Formula	Space group	System	Theory	Average volume per atom [Å³ per atom]
Nb₂Zr₂N₃	I4/mmm, tetragonal	[110] axis strained uniaxially by +2.4%	AM05	13
CeYCo6B4	P6/mmm	+3% biaxial strain in the (0001) plane	DFT (PBEsol)	11